Computed values

InYPbCl6 (P-31c); r²SCAN+rVV10 shifted to the HSE06 gap; refractive index in the long-wavelength limit: 1.90; electronic dielectric constant: 3.63; optical constant n at 589 nm: 1.97; long-wavelength Δn: 0.049; birefringence at 589 nm: 0.052; Abbe coefficient: 20
Sr2(NO3)(OH)3 (P-62m); r²SCAN; principal component of the electric field gradient at the strontium site: -3.95 ×10²¹ V/m²; EFG asymmetry parameter η at the Sr site: 0.00; magnitude of e²qQ/h at the Sr site: 29.1 MHz; position of the highest-frequency peak in the strontium NQR spectrum: 4.85 MHz; principal component of the electric field gradient at the nitrogen site: -0.49 ×10²¹ V/m²; EFG asymmetry parameter η at the N site: 0.00
C6H12ClCuNO5 (Cc); r²SCAN+rVV10; on-site magnetic moment m_N: 0.04 Bohr magnetons; on-site magnetic moment m_Cu: 0.65 Bohr magnetons; on-site magnetic moment m_Cl: 0.06 Bohr magnetons
Mn2VTa3 (P4/mmm); r²SCAN; magnetization M: 0.00 μB per atom
Pd3Ta4Se12 (C2/m); r²SCAN+rVV10; average QTAIM charge of Pd: -0.02 e; average QTAIM charge of Ta: 1.80 e; average QTAIM charge of Se: -0.60 e
Ga2Sr5As (I4/mcm); r²SCAN; average QTAIM charge of Sr: 1.21 e; average QTAIM charge of Ga: -1.80 e; average QTAIM charge of As: -2.22 e
MnMoTa2 (Pmma); r²SCAN; electronic DOS at the Fermi energy: 0.62 per eV per atom
IrMg2H7 (R-3m); r²SCAN shifted to the HSE06 gap; direct absorption onset at α = 1 μm⁻¹: 5.35 eV; theoretical blueshift of the absorption onset from the bandgap: 0.26 eV; direct absorption onset at α = 10 μm⁻¹: 6.05 eV; α_direct at λ = 589 nm: 0.00 per μm; theoretical maximum power conversion efficiency of a 0.5 μm thick solar cell from direct absorption: 0.0 %
Mn2Pd9Al (P4/mmm); r²SCAN; electronic DOS at the Fermi energy: 0.78 per eV per atom
C14H22Cd2N6O12 (P-1); r²SCAN+rVV10; principal component of the electric field gradient at the cadmium site: -11.6 ×10²¹ V/m²; EFG asymmetry parameter η at the Cd site: 0.49
FeSrF4 (I4/mcm); r²SCAN+U; magnetization M: 0.00 μB per atom
AlAu3Pd3 (Cmmm); r²SCAN; avg. Im ε_inter for λ from 800 to 2500 nm: 31
C4H8N2OS (P21/c); HSE; theoretical band gap: 4.09 eV
Ba7B4Se13 (C2/c); r²SCAN+rVV10; average QTAIM charge of Ba: 1.47 e; average QTAIM charge of B: 0.89 e; average QTAIM charge of Se: -1.06 e
Y3Ag4MnS8 (C2/m); r²SCAN shifted to the HSE06 gap; n (λ = 589 nm, E at 8° to c): 2.41; n (E ∥ b, λ = 589 nm): 2.59; refractive index at 589 nm for light polarized almost perpendicular to the bc plane: 2.98
Mn2FeCo2IrAl2 (P-4m2); r²SCAN; wavelength at the reflectance minimum: 500 nm; R_min at the reflectivity dip: 48 %
SnRh2Ca5 (I4/mcm); r²SCAN; N(EF) including spin-orbit coupling: 0.34 per eV per atom
ZrMgY2 (P4/mmm); r²SCAN; cell volume per atom: 28.1 A^3/atom
C13H13BrO3S (P-1); r²SCAN+rVV10; E_f: -0.23 eV atom⁻¹
Pt6Ni5 (P2/m); r²SCAN; magnetization M: 0.63 μB per atom
GaNbIr2 (P4/mmm); r²SCAN; N(EF) including spin-orbit coupling: 0.40 per eV per atom
IrY7S5 (Cmc21); HSE; theoretical band gap: 0.00 eV
MoCa3O6 (C2/m); r²SCAN shifted to the HSE06 gap; refractive index in the long-wavelength limit: 2.12; electronic dielectric constant: 4.50; optical constant n at 589 nm: 2.21; long-wavelength Δn: 0.050; birefringence at 589 nm: 0.064; Abbe coefficient: 17
La4Ni3Au (Pmm2); r²SCAN; L* (CIELAB colour): 79; color coordinate a*: 1; b* coordinate in CIELAB colour space: 2; chroma C*: 2
FrHS2O7 (P-1); r²SCAN; cell volume per atom: 16.8 A^3/atom
RbAsSeO6 (P312); r²SCAN; Se–O nearest-neighbor distance: 1.81 Å; As–O nearest-neighbor distance: 1.84 Å; Rb–O nearest-neighbor distance: 2.86 Å
Er2Ge2O7 (P41212); r²SCAN; B/G: 2.35; longitudinal speed of sound: 5.92 km s⁻¹; shear sound velocity: 3.09 km s⁻¹; average sound speed v_avg: 3.45 km s⁻¹; Debye temperature TD: 440 K; minimum lattice thermal conductivity: 1.2 W/(m·K)
defect stannite Ga2ZnS4; r²SCAN; cell volume per atom: 20.8 A^3/atom
Ni6WTa (Pmm2); r²SCAN; closest Ni–Ni contact distance: 2.45 Å; Ta–Ni nearest-neighbor distance: 2.51 Å; W–Ni nearest-neighbor distance: 2.51 Å
AlCoFeMn (F-43m); r²SCAN; E_f: -0.17 eV atom⁻¹
Ru2NiHfB (P4/mmm); r²SCAN; K0: 241 GPa
EuTaO4 (C2/c); r²SCAN; opposite-spin valence band edge below the VBM: 0.40 eV; CBM offset between the two spin channels: 3.59 eV